DFT results

With DFT-PBEsol, we obtain for Ti2Co4IrPt (P4/mmm) a density of states within about 0.2 eV of the Fermi level of 1.026 states/eV per atom.
Calculations on IrCo (Pm-3m) with r2SCAN+SOC (remark: not the ground state) yield a density of states within about 0.2 eV of the Fermi level of 0.684 states/eV per atom, a largest spin moment on one atom of 2.273 μB and a largest orbital moment on one atom, in size of 0.161 μB.
Calculations on Ta2Ru (C2/m) (+2.4% uniaxial strain along [100], other dimensions held) with DFT-PBEsol yield a density of states within about 0.2 eV of the Fermi level of 0.700 states/eV per atom, an energy relative to the unstrained cell of 8.675 meV/atom and a uniaxial stress, positive in tension of 6.933 GPa.
Calculations on FeRh$_{4}$ZnPb$_{2}$ (P4/mmm, no. 123) with rVV10 yield a density of states within about 0.2 eV of the Fermi level of 0.613 states/eV per atom, a spin polarisation near the Fermi level of -49.16 %, a shear modulus (Hill average) of 37.73 GPa, a Young's modulus (Hill average) of 104.1 GPa, an elastic constant C11 of 170.4 GPa and an elastic constant C12 of 125.1 GPa.
With DFT-PBEsol, we obtain for RuCoPtPd (Pmmm, no. 47) a density of states within about 0.2 eV of the Fermi level of 1.531 states/eV per atom, a mean Fermi velocity of 3.027 10⁵ m/s, a spin polarisation near the Fermi level of -9.37 %, a largest spin moment on one atom of 1.574 μB and an orbital moment of the most magnetic element of 0.040 μB.
With AM05, we obtain for Nb (Pm-3n) a density of states within about 0.2 eV of the Fermi level of 1.454 states/eV per atom.
With r2SCAN+rVV10, we obtain for TaPd$_{3}$Rh$_{5}$ (Imm2, no. 44) a density of states within about 0.2 eV of the Fermi level of 1.006 states/eV per atom.
Calculations on Zr3Pd5 (P4/mmm) (on the lattice of Ti3Pd5) with DFT-r2SCAN yield a density of states within about 0.2 eV of the Fermi level of 0.484 states/eV per atom, a shear modulus (Hill average) of 61.91 GPa, a Young's modulus (Hill average) of 173.1 GPa, an elastic constant C11 of 326.6 GPa, an elastic constant C12 of 300.5 GPa and an elastic constant C13 of 225.8 GPa.
Calculations on La$_{2}$Ir$_{3}$CuZn$_{4}$ (P$\bar{4}$m2, no. 115) with optPBE-vdW (remark: doubtful) yield a density of states within about 0.2 eV of the Fermi level of 0.399 states/eV per atom.
Calculations on WMoGeSi$_{3}$ (P4mm, no. 99) with DFT (LDA) yield a density of states within about 0.2 eV of the Fermi level of 0.117 states/eV per atom.
Calculations on Sr$_{2}$PtPd$_{3}$Ga$_{4}$ (P$\bar{4}$m2, no. 115) with PBEsol+SOC yield a density of states within about 0.2 eV of the Fermi level of 0.588 states/eV per atom.
Calculations on CoNi2Al (P4/mmm) (on the lattice of CoNi2Ga) with r2SCAN+rVV10 yield a density of states within about 0.2 eV of the Fermi level of 0.556 states/eV per atom, a mean Fermi velocity of 3.056 10⁵ m/s, a spin polarisation near the Fermi level of -62.37 %, a largest spin moment on one atom of 1.759 μB and an orbital moment of the most magnetic element of 0.067 μB.
Calculations on Mg$_{2}$In$_{6}$N (Fm$\bar{3}$m, no. 225) with DFT-r2SCAN (remark: doubtful) yield a density of states within about 0.2 eV of the Fermi level of 0.308 states/eV per atom.
Calculations on SrCuSb$_{2}$ (P4/nmm, no. 129) with DFT (LDA) yield a density of states within about 0.2 eV of the Fermi level of 0.464 states/eV per atom.
Calculations on FeNb2Ga2 (P4/mbm) with DFT-r2SCAN yield a density of states within about 0.2 eV of the Fermi level of 0.446 states/eV per atom, a spin polarisation near the Fermi level of -3.27 % and a largest spin moment on one atom of 2.857 μB.
Calculations on Ta3Ni4Cu (Pmmm) with DFT-PBEsol yield a density of states within about 0.2 eV of the Fermi level of 0.863 states/eV per atom.